First-principles data

CrFe2CoP2 (chromium iron cobalt phosphide) [Pmc21] / DFT-r2SCAN / modulus of the cobalt nuclear quadrupole coupling e²Qq/h 22.6 MHz / highest NQR transition frequency for Co 4.51 MHz
Ba2Sr4Ca3 [Fmmm] / DFT-r2SCAN / modulus of the strontium nuclear quadrupole coupling e²Qq/h 12.3 MHz / highest NQR transition frequency for Sr 2.02 MHz
K3NaCr2O8 [P-3m1] / DFT-r2SCAN / modulus of the chromium nuclear quadrupole coupling e²Qq/h 6.08 MHz / highest NQR transition frequency for Cr 3.04 MHz
La2Co2In2C (lanthanum cobalt indium carbide) [C2/m] / DFT-r2SCAN / modulus of the cobalt nuclear quadrupole coupling e²Qq/h 34.1 MHz / highest NQR transition frequency for Co 7.09 MHz / In-site Vzz -11.7 ×10²¹ V/m² / asymmetry parameter of the electric field gradient at In 0.90 / modulus of the indium nuclear quadrupole coupling e²Qq/h 218 MHz / highest NQR transition frequency for In 33.9 MHz
C14H16N2O6Zn [P21/c] / r2SCAN+rVV10 / modulus of the zinc nuclear quadrupole coupling e²Qq/h 9.80 MHz / highest NQR transition frequency for Zn 2.93 MHz
RbNiIrCl6 (rubidium nickel iridium chloride) [P312] / r2SCAN+U+rVV10 / modulus of the nickel nuclear quadrupole coupling e²Qq/h 2.65 MHz / highest NQR transition frequency for Ni 1.32 MHz / Cl-site Vzz 16.5 ×10²¹ V/m² / asymmetry parameter of the electric field gradient at Cl 0.86 / modulus of the chlorine nuclear quadrupole coupling e²Qq/h 32.5 MHz / highest NQR transition frequency for Cl 18.1 MHz
K-Mn-Bi compound KMnBi [P4/nmm] / r2SCAN+rVV10 / modulus of the manganese nuclear quadrupole coupling e²Qq/h 8.45 MHz / highest NQR transition frequency for Mn 2.54 MHz / Bi-site Vzz 1.47 ×10²¹ V/m² / asymmetry parameter of the electric field gradient at Bi 0.00 / modulus of the bismuth nuclear quadrupole coupling e²Qq/h 15.0 MHz / highest NQR transition frequency for Bi 2.50 MHz
CrAsS [Pca21] / DFT-r2SCAN / modulus of the arsenic nuclear quadrupole coupling e²Qq/h 277 MHz / highest NQR transition frequency for As 139 MHz / S-site Vzz 10.3 ×10²¹ V/m² / asymmetry parameter of the electric field gradient at S 0.05 / modulus of the sulfur nuclear quadrupole coupling e²Qq/h 17.4 MHz / highest NQR transition frequency for S 8.68 MHz
Hf2ZrPt4Sb4 (hafnium zirconium platinum antimonide) [I-42m] / DFT-r2SCAN / modulus of the zirconium nuclear quadrupole coupling e²Qq/h 10.7 MHz / highest NQR transition frequency for Zr 3.21 MHz
Sr-Cu-Au-Sn compound Sr2CuAu4Sn3 [P-4m2] / DFT-r2SCAN / modulus of the copper nuclear quadrupole coupling e²Qq/h 15.2 MHz / highest NQR transition frequency for Cu 7.60 MHz
CaLaCoFeO6 [Pc] / r2SCAN+U / modulus of the lanthanum nuclear quadrupole coupling e²Qq/h 46.1 MHz / highest NQR transition frequency for La 9.57 MHz / Co-site Vzz 12.0 ×10²¹ V/m² / asymmetry parameter of the electric field gradient at Co 0.05 / modulus of the cobalt nuclear quadrupole coupling e²Qq/h 122 MHz / highest NQR transition frequency for Co 26.1 MHz
V2PtGe [P4/mmm] / DFT-r2SCAN / modulus of the germanium nuclear quadrupole coupling e²Qq/h 27.3 MHz / highest NQR transition frequency for Ge 4.55 MHz
Ba-Pd-Cu-Sn compound Ba2PdCuSn4 [Amm2] / DFT-r2SCAN / modulus of the copper nuclear quadrupole coupling e²Qq/h 7.43 MHz / highest NQR transition frequency for Cu 3.72 MHz
ordered Ta0.5Nb0.5Pd2 [Pmmm] / DFT-r2SCAN / modulus of the niobium nuclear quadrupole coupling e²Qq/h 26.9 MHz / highest NQR transition frequency for Nb 4.28 MHz
CuScSn2S5 (copper scandium tin sulfide) [Cmc21] / DFT-r2SCAN / modulus of the scandium nuclear quadrupole coupling e²Qq/h 5.68 MHz / highest NQR transition frequency for Sc 1.19 MHz
BaMg2MnTe4 [Cmcm] / r2SCAN+rVV10 / modulus of the magnesium nuclear quadrupole coupling e²Qq/h 1.88 MHz / highest NQR transition frequency for Mg 0.547 MHz / Mn-site Vzz 0.50 ×10²¹ V/m² / asymmetry parameter of the electric field gradient at Mn 0.44 / modulus of the manganese nuclear quadrupole coupling e²Qq/h 4.03 MHz / highest NQR transition frequency for Mn 1.17 MHz